Simulation summary

orthorhombic CoO (C222₁, #20) by r2SCAN+U => density 6.42 g/cc, formation energy with respect to competing phases 34 meV atom⁻¹ [experimental value: CoO (rock salt, Fm-3m): density 6.44 g/cm³ (303 K, X-ray density)]
tetragonal Ta₂Ni₂In (P4/mbm, #127) by r²SCAN => density 12.89 g/cc, formation energy with respect to competing phases 97 meV atom⁻¹, E_coh per atom 5.68 eV atom⁻¹, density of states at the Fermi level 0.53 per eV per atom
tetragonal LaFe₂P₂ (I4/mmm, #139), no spin by r²SCAN => density 6.56 g/cc, E_coh per atom 4.88 eV atom⁻¹, density of states at the Fermi level 0.742 per eV per atom
tetragonal MnNi₂ (I4/mmm, #139) by r2SCAN+rVV10 => density 8.53 g/cc, E_coh per atom 4.55 eV atom⁻¹, density of states at the Fermi level 0.833 per eV per atom